RuO4 (C2/c) / r2SCAN+D3(BJ) (remark: doubtful) / hole mass (harmonic mean over directions) 4.439 m_e
In2AlP2As (Cm) / PBEsol / hole mass (harmonic mean over directions) 0.167 m_e / shear modulus (Hill average) 34.28 GPa / Young's modulus (Hill average) 88.20 GPa / Poisson's ratio (Hill average) 0.286 / Vickers hardness (empirical estimate) 5.176 GPa
Cs2MoLiF6 (Fm-3m) / PBE (remark: doubtful) / hole mass (harmonic mean over directions) 7.880 m_e
Sc2O3 (C2/m), -1.2% uniaxial strain along [001] / PBEsol / hole mass (harmonic mean over directions) 2.561 m_e / energy relative to the unstrained cell 1.211 meV/atom / uniaxial stress, positive in tension -2.425 GPa